The (110) surface of Fe8Ir (I4/mmm) (12.1 Å film) was studied in r2SCAN, where its net magnetic moment equals 2.58 μB per atom. Within HSE06, a neutral native Sr interstitial (Sr(i)) in Au3SrGe (#12) (30-atom simulation cell) (remark: doubtful: the average over energy may be far from the value at the Fermi level itself, and can even change the other way) is found to have a density of states within about 0.4 eV of the Fermi level of 0.324 states/eV per atom. Within r2SCAN, a neutral vacancy on the S sublattice (VS) (site 1 of 5) in Cd8S7Se (#25) (32-atom host supercell, chemical potentials taken from the elemental phases) is found to have a formation energy of 3.32 eV. Bi substituting for Sb (4-fold site) in BaPd2Sb2 (P4/nmm) (1 in 12) was studied in PBEsol (remark: doubtful: it relaxed to a cell whose proportions differ from the given one's by over 8%), where its substitution energy equals 0.34 eV.